[r²SCAN+rVV10] SnMnAg2Te4 (I-42m): shear modulus = 12 GPa, Young's modulus = 33 GPa
[DFT-r2SCAN] Ti3W5Co2 (P4/mmm): shear modulus = 108 GPa, Young's modulus = 278 GPa
[DFT-r2SCAN] Pd3S2 (R32): shear modulus = 34 GPa, Young's modulus = 93 GPa
[r²SCAN+U] AlIn2FeO6 (P-6m2): shear modulus = 85 GPa, Young's modulus = 222 GPa
[r²SCAN+rVV10] Sn7Cd2 (P-43m): shear modulus = 14 GPa, Young's modulus = 37 GPa
[DFT-r2SCAN] AlBe4Mn (F-43m): shear modulus = 132 GPa, Young's modulus = 291 GPa
[DFT-r2SCAN] Ca2La2NiTi2N6 (I4/mmm): shear modulus = 47 GPa, Young's modulus = 127 GPa
[DFT-r2SCAN] WB4 (Immm): shear modulus = 262.9 GPa, Young's modulus = 611 GPa
[DFT-r2SCAN] Be3ZnCu8O16 (P-4m2): shear modulus = 97 GPa, Young's modulus = 250 GPa
[r²SCAN+rVV10] Zr2N2Te (P-3m1): shear modulus = 74 GPa, Young's modulus = 190 GPa
[DFT-r2SCAN] IrCoMnSi (C2): shear modulus = 76 GPa, Young's modulus = 202 GPa
[DFT-r2SCAN] LiNbO3-type FeInO3 (R3c): shear modulus = 74 GPa, Young's modulus = 194 GPa
[DFT-r2SCAN] ScV2Pd4Sb4 (I-42m): shear modulus = 30 GPa, Young's modulus = 82 GPa
[DFT-r2SCAN] V3Co2NiSi3 (Amm2): shear modulus = 126 GPa, Young's modulus = 310 GPa
[r²SCAN+rVV10] KFr2Sb (P6_3/mmc): shear modulus = 6 GPa, Young's modulus = 16 GPa
[r²SCAN+rVV10] K2SnI6 (I4/m): shear modulus = 6 GPa, Young's modulus = 15 GPa
[DFT-PBEsol] Pd13Co2Ti2Hf3 (P4/mmm): shear modulus = 103 GPa, Young's modulus = 265 GPa
[DFT-r2SCAN] Fe3MnB2 (Amm2): shear modulus = 137 GPa, Young's modulus = 341 GPa
[DFT-r2SCAN] W32Ti24C39 (R3m): shear modulus = 146.8 GPa, Young's modulus = 379 GPa
[r²SCAN+U] Mo2O3 (Fddd): shear modulus = 47 GPa, Young's modulus = 125 GPa
[DFT-r2SCAN] NbO2 (I4_1/a): shear modulus = 89 GPa, Young's modulus = 236 GPa; vs measured: NbO2 (tetragonal, I41/a): shear modulus 97.19 GPa (296 K, Hill average from single-crystal constants, ultrasonic pulse)
[r²SCAN+rVV10] V2O5 (Cmcm): shear modulus = 50 GPa, Young's modulus = 128 GPa
[DFT-r2SCAN] V2NiO6 (P2_1/c): shear modulus = 62 GPa, Young's modulus = 160 GPa
[DFT-r2SCAN] InOsO4 (P-421m): shear modulus = 82 GPa, Young's modulus = 219 GPa
[DFT-PBEsol] Mo2NiLiN4 (Pbcm): shear modulus = 113 GPa, Young's modulus = 292 GPa
[DFT-r2SCAN] rock-salt TaC (Fm-3m): shear modulus = 232 GPa, Young's modulus = 567 GPa; vs measured: shear modulus 220 GPa (B1, 300 K), Young's modulus 560 GPa
[DFT-r2SCAN] HgCd2 (I4/mmm): shear modulus = 13 GPa, Young's modulus = 35 GPa
[r²SCAN+rVV10] P12O25 (P2_1/m): shear modulus = 38 GPa, Young's modulus = 91 GPa
[r²SCAN+rVV10] VMoO5F (P1): shear modulus = 46 GPa
[DFT-r2SCAN] Co5Ti7B6 (P6/mmm): shear modulus = 114 GPa, Young's modulus = 285 GPa
[r²SCAN+U] CuBaB2O5 (C2): shear modulus = 26 GPa, Young's modulus = 70 GPa
[DFT-r2SCAN] FeB2 (Pnma): shear modulus = 255.2 GPa, Young's modulus = 608 GPa